{"formula": "LuMn4Si2", "sg": "P42/mnm", "xc": "r2SCAN", "formation energy from the elements [eV atom⁻¹]": -0.45}
{"formula": "ZnBe3Se4", "sg": "P-43m", "xc": "r2SCAN+rVV10", "formation energy from the elements [eV atom⁻¹]": -0.89}
{"formula": "Fe4O3(PO4)2", "sg": "P-1", "xc": "r2SCAN+rVV10", "formation energy from the elements [eV atom⁻¹]": -2.02}
{"formula": "La3Ru8B6", "sg": "Fmmm", "xc": "r2SCAN", "formation energy from the elements [eV atom⁻¹]": -0.48}
{"formula": "MnRuP", "sg": "P-62m", "xc": "r2SCAN", "formation energy from the elements [eV atom⁻¹]": -0.66}
{"formula": "PtSbAs", "sg": "Pmn21", "xc": "r2SCAN+rVV10", "formation energy from the elements [eV atom⁻¹]": -0.51}
{"formula": "TeClF5", "sg": "P1", "xc": "r2SCAN+D4", "formation energy from the elements [eV atom⁻¹]": -1.93}
{"formula": "HgPt2I6", "sg": "P21/c", "case": "NM calculation", "xc": "r2SCAN+rVV10", "formation energy from the elements [eV atom⁻¹]": -0.18}